Computed values

LiScW2O8 (lithium scandium tungstate) [C2/c, No. 15] was studied in r²SCAN+rVV10, where its bulk elastic modulus equals 107 GPa.
Within r²SCAN+U+rVV10, Sr4CoSbO8 [Cmmm, No. 65] is found to have a bulk elastic modulus of 122 GPa.
Fe3Ni [Cmmm, No. 65] was studied in DFT (r2SCAN), where its bulk elastic modulus equals 182 GPa.
Within DFT (r2SCAN), Nb3SiC [Cmcm, No. 63] is found to have a bulk elastic modulus of 231 GPa.
Within DFT (r2SCAN), Ho4PS3 [I4/mmm] is found to have a bulk elastic modulus of 103 GPa.
Within r²SCAN+rVV10, AgCuHgSiS4 [Pc, No. 7] is found to have a bulk elastic modulus of 73 GPa.
NbMn2Ni9 [P4/mmm, No. 123] was studied in DFT (r2SCAN), where its bulk elastic modulus equals 197 GPa.
Within DFT (r2SCAN), ordered Mg0.2Zn0.8S [Cmc2_1, No. 36] is found to have a bulk elastic modulus of 74 GPa.
La2Pt4Al3 [Cmce, No. 64] was studied in DFT (r2SCAN), where its bulk elastic modulus equals 124 GPa.
Within DFT (r2SCAN), ordered Hf0.2Zr0.8C [I4/m, No. 87] is found to have a bulk elastic modulus of 234 GPa.
CdNiP2O7 [C2, No. 5] was studied in r²SCAN+U, where its bulk elastic modulus equals 134 GPa.
Within r²SCAN+rVV10, Ag2AsSe3 [Imm2] is found to have a bulk elastic modulus of 44 GPa.
Within r²SCAN+U, O1-nickel dioxide is found to have a bulk elastic modulus of 64 GPa.
Within DFT (r2SCAN), La4Co2Sn5 [C2/m, No. 12] is found to have a bulk elastic modulus of 61 GPa.
Zr6ZnTe2 [P-62m, No. 189] was studied in DFT (r2SCAN), where its bulk elastic modulus equals 115 GPa.
Gd2Mo3O12 [C2/c] was studied in DFT (r2SCAN), where its bulk elastic modulus equals 76 GPa.